Computed values

crystal & system & functional & result \\
\hline
the first transition state in the aqueous cleavage of the Si-Sb bond of SiH2(OH)-SbH2 (a cluster model of antimony-doped silicon) by HF2⁻ with NH4⁺ & 3 further explicit waters, etchant at 1 mol/L, its parts already together, associative path; at this point: Si-F forms & ωB97M-V/SMD//B3LYP-D4 & Wiberg bond index of the Si–Sb bond to the leaving group 0.97; IAO-derived charge of the silicon center 0.85 e; q_IAO(leaving Sb) 0.16 e; Wiberg bond index of the forming Si–F bond 0.15 \\
first intermediate in the aqueous cleavage of the Si-Sb bond of SiH2(OH)-SbH2 (a cluster model of antimony-doped silicon) by water (helped by NH3) & 3 further explicit waters, etchant at 1 mol/L, associative path; at this point: adduct & ωB97M-V/SMD//B3LYP-D4 & Wiberg bond index of the Si–Sb bond to the leaving group 0.90; IAO-derived charge of the silicon center 0.91 e; q_IAO(leaving Sb) 0.04 e \\
first intermediate in the aqueous oxidation of the Si-Sb bond of SiH2(OH)-SbH2 (a cluster model of antimony-doped silicon) by H2O2 with F⁻ & 3 further explicit waters, etchant at 1 mol/L, its parts already together, multistep oxidation; at this point: adduct & ωB97M-V/SMD//B3LYP-D4 & Wiberg bond index of the Si–Sb bond to the leaving group 0.70; IAO-derived charge of the silicon center 1.06 e; q_IAO(leaving Sb) -0.15 e \\